DFT results

- ordered Cd₀.₂Zn₀.₈Te (I4̄, No. 82), (100)-oriented surface, 4.9 Å thick: WC EA 3.30 eV
- CdC4N2H4Cl2 (C2/m), (100) surface, 17.3 Å film: MS-B86bl EA 3.70 eV
- YMoO3 (Pnma), (001) surface, 10.4 Å film: r²SCAN (remark: not the ground state) EA 2.44 eV
- ordered Cs₀.₅Rb₀.₅InO (Cm, No. 8), (010)-oriented surface, 3.6 Å thick: GGA-PBEsol (remark: doubtful: the cells may differ in a second way, such as a distortion that only some of them made, so their differences needn't come from the stated change) EA 1.34 eV